Computed values

fluorinated (101̄0) facet of wurtzite-phase ZnO carrying 11.9 F per square nanometre, reaction Zn(CH3COO)* + F* + CH3COOH(g) → Zn(CH3COO)2* + HF(g) at a top Zn atom (originally bonded to 4 F and 1 O), simulation cell with a 1.34 nm² cross-section parallel to the surface by ωB97M-V//r²SCAN+rVV10 (remark: not checked against measurements; the surface is metastable, as it has a lower form) -> reaction energy of the ligand uptake step -0.98 eV